Formula; Case; Theory; Remark; Result
Si; Y_Si, net spin 1 μB at charge 0 and 0 μB at charge -1; HISS; such values missed their lab check; "PL FWHM (0 K, electron capture, initial charge 0) 0.07 eV; emission FWHM at 0 K for hole capture in charge state -1 0.10 eV"
baddeleyite-type HfO₂; P_O, on the O site with 4 Hf neighbours at a mean 2.20 Å, net spin 0 μB at charge +3 and 1 μB at charge +2, in a metastable form at charge +2; hybrid DFT (HSE06); "it has rearranged away from the named sites; one charge is never the lowest (negative U); the host also self-traps holes; such values missed their lab check"; emission FWHM at 0 K for hole capture in charge state +2 0.51 eV
beta-Si₃N₄; Ptᵢ, net spin 0 μB at charge 0 and 1 μB at charge -1; HISS; "one charge is never the lowest (negative U); such values missed their lab check"; emission FWHM at 0 K for hole capture in charge state -1 0.62 eV
4H-SiC; Ag_Si, on the hexagonal site of Si, net spin 2 μB at charge +1 and 3 μB at charge 0; HISS; such values missed their lab check; PL FWHM (0 K, electron capture, initial charge +1) 0.32 eV